Computed values

formula & space group & functional & Fermi-level density of states g(EF) in the presence of SOC [per eV per atom] & E_coh with spin-orbit coupling [eV/atom] \\
\hline
Ni6PtCu5 & Immm & r²SCAN & 0.86 & 4.30 \\